Computed values

formula & space group & system & functional & remark & electron affinity (EA) [eV] & measured \\
\hline
beta-Y2Si2O7 & C2/m & (110) surface, 5.4 Å film & DFT (PBE) & - & 2.42 & - \\
PbCdTe$_{2}$ (11$\bar{2}$0) surface & #166 & 6.6 Å film & DFT (PBE) & - & 4.40 & - \\
Hf$_{3}$SSe$_{5}$ & #8 & nanosheet, 3 layers & PBE+D3(BJ) & - & 5.06 & - \\
zinc-blende InAs & F-43m & (110) surface, 10.9 Å film & RPBE & - & 4.14 & electron affinity 4.9 eV (single crystal, (110) face, photoelectric threshold minus gap) \\
WSSe & Cm & sheet, 2 layers & DFT-LDA & doubtful & 4.31 & - \\
vacancy-ordered double perovskite Rb$_{2}$SnBr$_{6}$ (111) surface & - & 6.1 Å film & PBE0@PBE & - & 4.02 & - \\
KAlF$_{4}$ (100) surface & #119 & 7.3 Å film & DFT-LDA & - & 3.19 & - \\
Ga$_{3}$Al$_{2}$As$_{4}$Sb (010) surface & #44 & 8.3 Å film & PBE0 & - & 3.45 & - \\
chalcopyrite CuGaSe$_{2}$ (110) surface & #122 & 5.9 Å film & DFT-LDA & - & 4.98 & CuGaSe2 (I-42d): electron affinity 4 eV \\
CdZnCl4 & - & sheet & WC & - & 3.90 & - \\
InSbSe$_{3}$ & #160 & nanosheet, 1 layer & r2SCAN+D4 & doubtful & 4.48 & - \\
ordered Ge$_{0.25}$Si$_{0.75}$ (11$\bar{2}$0) surface & #160 & 3.9 Å film, hydrogen-capped & DFT (PBEsol) & - & 2.98 & - \\
GeBi$_{2}$Te$_{4}$ & #160 & nanosheet, 1 layer & HSE06 hybrid DFT & doubtful & 4.84 & - \\
Sc$_{2}$InAl$_{3}$N$_{6}$ (10$\bar{1}$0) surface & #157 & 14.8 Å film & DFT (PBEsol) & - & 2.20 & - \\
wolframite-type MgWO4 & P2/c & (001) surface, 9.9 Å film & DFT (PBEsol) & - & 4.02 & - \\
orthorhombic Ca$_{2}$Ge (010) surface & - & 9.6 Å film & HSE06 hybrid DFT & - & 2.56 & - \\
NaAlGe (100) surface & #129 & 4.2 Å film & DFT (PBEsol) & - & 3.03 & - \\
GeO$_{2}$ & - & (101) thin film, about 7 Å thick & DFT (PBEsol) & - & 6.32 & - \\
Na$_{2}$PtH$_{6}$ (110) surface & #225 & 7.7 Å film & DFT (PBEsol) & - & 2.54 & - \\
NaCrSe$_{2}$ (11$\bar{2}$0) surface & #166 & 7.6 Å film & HSEsol & - & 4.11 & - \\
In$_{4}$Te$_{2}$SeS & #6 & nanosheet, 2 layers & PBEsol+D3(BJ) & doubtful & 4.38 & - \\
rutile HfO$_{2}$ (100) surface & #136 & 12.0 Å film & TPSS & - & 3.44 & HfO2 (phase not stated): electron affinity 2.7 eV \\
YAgTe$_{2}$ (100) surface & #113 & 6.9 Å film & DFT (PBE) & - & 3.92 & - \\
hexagonal LaCl$_{3}$ (0001) surface & #176 & 8.7 Å film & HSE06@PBE & - & 1.52 & - \\
B2 KCl (110) surface & #221 & 16.3 Å film & DFT (PBE) & - & 1.32 & KCl (Fm-3m): electron affinity 0.38 eV (single crystal, additively coloured crystal with K colloids, 300-450 C, assuming metal work function 2.2 eV, electronic conductivity temperature dependence) \\
baddeleyite-type TiO2 & P21/c & (001) surface, 10.0 Å film & DFT (PBE) & - & 4.89 & TiO2 (rutile, P42/mnm): electron affinity 4 eV (single crystal, vacuum-reduced n-type, derived using Au work function 4.9 eV, Au Schottky barrier height) \\
ZrGeO$_{4}$ (010) surface & #65 & 13.4 Å film & HSE06@PBE & - & 5.61 & - \\
LaSi$_{2}$NbO$_{8}$ (100) surface & #119 & 10.4 Å film & WC & - & 4.59 & - \\
CaHfO$_{2}$Te (100) surface & #107 & 3.8 Å film & DFT (PBE) & - & 2.69 & - \\
orthorhombic MgSiN$_{2}$ (100) surface & - & 13.2 Å film & DFT (PBE) & - & 2.52 & - \\
AlSb & F-43m & (110) surface, 6.6 Å film & rSCAN & - & 4.97 & electron affinity 3.65 eV (single crystal, (110) face, photoelectric threshold minus gap) \\
LiCu2F5 & Cmcm & (001) surface, 14.6 Å film & r2SCAN meta-GGA & - & 6.91 & - \\